formula  space group  method  remark  ΔE_mix vs. I4/mmm BaPd2AsSb and I4/mmm BaPd2AsBi [meV per atom]
Ba4Pd8As4Bi3Sb  Amm2  MS-PBEl  doubtful: it includes the strain energy of another functional's geometry  0.034